When the reaction Bi (adatom) + Sb (top layer) → Bi (top layer) + Sb (adatom) (incorporation of an adatom) on bare GaSb(110) surface (1.58 nm² supercell) is calculated with r2SCAN+rVV10, the average Bi adatom–substrate bond length is 3.25 Å and the average Bi–host bond length for Bi in the top layer is 2.76 Å.